| compound | space group | case | theory | result |
|---|---|---|---|---|
| W7Se10S12 | P1 | - | r²SCAN+rVV10 | ΔEf -0.60 eV per atom |
| Al3Be6MgCa2P9 | P63 | compare: mixture | BEEF-vdW against the same mixture relaxed again | BEEF-vdW energy relative to the mixture of competing phases 74 meV atom⁻¹ |